Relaxed structures from a DFT study of InAlP2 (P-4m2) with O on 1.56% of the P sites (3.4×10²⁰ cm⁻³); ordered alloy, periodic array of neutral dopants, at the undoped r2SCAN lattice

They can include metastable forms, forms that only their symmetry keeps from distorting, and reference structures, such as a clean host or a free molecule. Many lattices were held, and may come from another functional.

A doped cell (32 Al, 32 In, 1 O and 63 P atoms, net moment 1 μB), relaxed in r2SCAN on the undoped crystal's lattice:
128
Lattice="16.0655 0 0 0 16.0655 0 8.0328 8.0328 11.3876" pbc="T T T"
In 4.001 0.036 0.028
In 8.033 0.018 0.009
In 12.065 0.036 0.028
In 4.001 3.981 0.028
In 8.033 3.999 0.009
In 12.065 3.981 0.028
In 4.012 8.023 0.006
In 8.033 8.027 0.005
In 12.054 8.023 0.006
In 16.066 7.969 0.005
In 4.012 12.059 0.006
In 8.033 12.055 0.005
In 12.054 12.059 0.006
In 16.066 12.113 0.005
P 16.066 5.878 1.508
P 4.011 10.041 1.548
P 12.055 10.041 1.548
P 16.066 10.041 1.522
P 16.066 14.204 1.508
P 3.823 2.008 1.617
P 8.033 2.008 1.584
P 12.243 2.008 1.617
P 4.006 6.013 1.554
P 8.033 6.016 1.553
P 12.06 6.013 1.554
P 8.033 10.041 1.55
P 4.006 14.069 1.554
P 8.033 14.066 1.553
P 12.06 14.069 1.554
O 16.066 2.008 2.223
Al 5.943 2.008 2.837
Al 10.122 2.008 2.837
Al 6.019 6.021 2.841
Al 10.047 6.021 2.841
Al 14.076 5.992 2.84
Al 18.056 5.992 2.84
Al 1.998 10.041 2.835
Al 6.021 10.041 2.841
Al 10.044 10.041 2.841
Al 14.067 10.041 2.835
Al 6.019 14.061 2.841
Al 10.047 14.061 2.841
Al 14.076 14.089 2.84
Al 18.056 14.089 2.84
Al 14.401 18.074 2.89
Al 17.73 18.074 2.89
P 6.008 4.012 4.135
P 10.057 4.012 4.135
P 6.021 8.031 4.133
P 10.044 8.031 4.133
P 14.078 8.02 4.115
P 18.053 8.02 4.115
P 6.021 12.051 4.133
P 10.044 12.051 4.133
P 14.078 12.062 4.115
P 18.053 12.062 4.115
P 6.008 16.07 4.135
P 10.057 16.07 4.135
P 14.093 4.011 4.163
P 18.039 4.011 4.163
P 14.093 16.071 4.163
P 18.039 16.071 4.163
In 8.033 4.005 5.673
In 4 8.022 5.669
In 8.033 8.033 5.682
In 12.065 8.022 5.669
In 16.066 8.034 5.695
In 8.033 12.049 5.682
In 16.066 12.048 5.695
In 4 12.06 5.669
In 12.065 12.06 5.669
In 8.033 16.077 5.673
In 12.063 16.079 5.69
In 20.068 16.079 5.69
In 12.063 20.068 5.69
In 20.068 20.068 5.69
In 16.066 16.028 5.75
In 16.066 20.119 5.75
P 8.033 6.019 7.229
P 12.053 6.025 7.238
P 20.078 6.025 7.238
P 8.033 10.041 7.235
P 12.073 10.041 7.209
P 16.066 10.041 7.248
P 20.058 10.041 7.209
P 8.033 14.063 7.229
P 12.053 14.057 7.238
P 20.078 14.057 7.238
P 8.033 18.074 7.24
P 16.066 6.057 7.289
P 16.066 14.025 7.289
P 12.049 18.074 7.259
P 16.066 18.074 7.264
P 20.082 18.074 7.259
Al 6.03 6.023 8.531
Al 10.036 6.023 8.531
Al 5.999 10.041 8.499
Al 10.066 10.041 8.499
Al 14.056 10.041 8.543
Al 18.075 10.041 8.543
Al 6.03 14.059 8.531
Al 10.036 14.059 8.531
Al 6.031 18.074 8.546
Al 10.034 18.074 8.546
Al 14.046 6.038 8.562
Al 18.085 6.038 8.562
Al 14.046 14.044 8.562
Al 18.085 14.044 8.562
Al 14.058 18.074 8.554
Al 18.073 18.074 8.554
P 10.062 8.053 9.813
P 22.07 8.053 9.813
P 10.062 12.029 9.813
P 22.07 12.029 9.813
P 10.039 16.058 9.837
P 14.054 16.06 9.844
P 18.077 16.06 9.844
P 22.092 16.058 9.837
P 10.039 20.09 9.837
P 14.054 20.087 9.844
P 18.077 20.087 9.844
P 22.092 20.09 9.837
P 14.043 8.048 9.859
P 18.088 8.048 9.859
P 14.043 12.034 9.859
P 18.088 12.034 9.859
In 8.033 8.251 11.341
In 8.033 11.831 11.341
